HSE06 run on Ru₅PdGa₆ (Immm, No. 71), (001) surface, 12.7 Å thin film finished: electronic DOS in a window of about ±0.2 eV centered on the Fermi energy = 0.446 states/eV per atom
r2SCAN+D4 run on K2HSBr (P21/m) finished: formation energy from the elements = -1.4 eV/atom
PBEsol run on Au₄Ag₅InSn₂ (P3m1, No. 156) finished: electronic DOS in a window of about ±0.4 eV centered on the Fermi energy = 0.296 states/eV per atom
r2SCAN+SOC run on GeSi₁₅ (R3, No. 146), substitutional Sb impurity at the Si site (site 5 of 7), 1 of 30 replaced finished: electronic DOS in a window of about ±0.4 eV centered on the Fermi energy = 0.179 states/eV per atom
optB88-vdW run on HfZrSeTe₃ (P1, No. 1) finished: calculated E_g = 0.0 eV
BEEF-vdW run on SnGe11 (R3), neutral Sn vacancy, 48-atom cell finished: electronic DOS in a window of about ±0.4 eV centered on the Fermi energy = 0.175 states/eV per atom
PET-OMAD-S (machine-learned potential) run on ZrAgAl (P6̄2m, No. 189), (101̄0) surface, 17.6 Å thin film finished: specific surface energy = 1.8 J/m²
r²SCAN run on Sn5SSe4 (I4/mmm), (100) surface, 4.2 Å film finished: electron affinity = 3.6 eV